PET-OMat-S (machine-learned potential) run on rhombohedral Ag2Ni3P (R-3m, No. 166) finished: arithmetic mean of the Voigt and Reuss shear moduli = 54.79 GPa, VRH-averaged elastic modulus E = 146.3 GPa, single-crystal elastic constant C11 = 198.0 GPa, single-crystal elastic constant C12 = 103.9 GPa, single-crystal elastic constant C13 = 112.9 GPa, single-crystal elastic constant C33 = 299.5 GPa
SevenNet-0 (machine-learned potential) run on Ag2CuSn (Pm) finished: arithmetic mean of the Voigt and Reuss shear moduli = 12.79 GPa, VRH-averaged elastic modulus E = 36.50 GPa, Poisson's ratio (Voigt–Reuss–Hill average) = 0.427, longitudinal acoustic velocity (polycrystalline average) = 3.293 km/s, isotropic aggregate V_S = 1.175 km/s, Debye temperature from elastic wave velocities = 152.1 K
PBE run on LiRuN (P63mc) finished: arithmetic mean of the Voigt and Reuss shear moduli = 31.92 GPa, VRH-averaged elastic modulus E = 86.61 GPa, single-crystal elastic constant C11 = 259.8 GPa, single-crystal elastic constant C12 = 194.6 GPa, single-crystal elastic constant C13 = 36.07 GPa
PBEsol run on trigonal GaAl2As3 (P3m1, No. 156), same cell size and shape as GaAl2P3 finished: arithmetic mean of the Voigt and Reuss shear moduli = 40.15 GPa, VRH-averaged elastic modulus E = 107.9 GPa, single-crystal elastic constant C11 = 178.8 GPa, single-crystal elastic constant C12 = 88.16 GPa, single-crystal elastic constant C13 = 78.08 GPa
PBEsol run on wurtzite ZnTe (P63mc, No. 186) finished: arithmetic mean of the Voigt and Reuss shear moduli = 23.69 GPa, VRH-averaged elastic modulus E = 61.41 GPa, single-crystal elastic constant C11 = 84.51 GPa, single-crystal elastic constant C12 = 37.48 GPa, single-crystal elastic constant C13 = 27.23 GPa [measured: ZnTe (F-43m): shear modulus 23 GPa (polycrystal, 298 K), Young's modulus 61.1 GPa]
PET-MAD-S 1.6 (machine-learned potential) run on tetragonal WMoS6 (P4/mmm, No. 123) finished: arithmetic mean of the Voigt and Reuss shear moduli = 33.16 GPa, VRH-averaged elastic modulus E = 90.38 GPa, single-crystal elastic constant C11 = 152.2 GPa, single-crystal elastic constant C12 = 124.5 GPa, single-crystal elastic constant C13 = 49.19 GPa, single-crystal elastic constant C33 = 237.9 GPa
MACE-MPA-0 (machine-learned potential) run on monoclinic RuCu (C2/m, No. 12) finished: arithmetic mean of the Voigt and Reuss shear moduli = 72.94 GPa, VRH-averaged elastic modulus E = 194.5 GPa, Poisson's ratio (Voigt–Reuss–Hill average) = 0.333, longitudinal acoustic velocity (polycrystalline average) = 5.268 km/s, isotropic aggregate V_S = 2.634 km/s, Debye temperature from elastic wave velocities = 374.1 K
PET-OMAD-S (machine-learned potential) run on cubic Ni3N4 (Fd-3m, No. 227), same cell size and shape as Ni3O4 finished: arithmetic mean of the Voigt and Reuss shear moduli = 12.52 GPa, VRH-averaged elastic modulus E = 36.77 GPa, single-crystal elastic constant C11 = 200.9 GPa, single-crystal elastic constant C12 = 196.5 GPa, single-crystal elastic constant C44 = 31.86 GPa